First-principles data

PBEsol predicts that orthorhombic Al₄CS₄ [Cmc2₁] has a transverse speed of sound in a polycrystal of 3.948 km/s and an elastic Debye temperature of 485.1 K.